Simulation summary

Task: estimate the HSE06 ΔSCF on r2SCAN geometries result for an O atom (of a hydroxyl; neighbours Zn at 2.11 Å (which has 4 O), In at 2.24 Å (5 O), Zn at 2.25 Å (4 O); H at 0.975 Å; 0.98 Å from the defect) at interstitial H (charge +1; as a hydroxyl; nearest metals Zn at 2.4 Å, Zn at 2.4 Å, Ga at 2.7 Å, In at 2.9 Å and Zn at 3.4 Å) in low-density a-InGaZnO<sub>4</sub> model with ρ = 4.75 g·cm⁻³ (remark: a learned potential made the glass; without the cell's charged background, about 0.2 eV higher per unit of positive charge).
Answer: core-level O 1s binding-energy shift (relative to its element's mean in the defect-free film) 1.41 eV